[r2SCAN+rVV10] initially bare ZrN(100), after adsorbing 9.5 S per nm², 0.84 nm² cell (remark: a rebuilt layer, which a real surface needn't reach; from a provisional projection; the slab may be too thin): ICOHP_avg,before of retained Zr–N back bonds for surface Zr that ends up bonded to 2 added S = -3.58 eV, mean ICOHP of the intact Zr–N back bonds after modification, for surface Zr bonded to 2 added S = -3.69 eV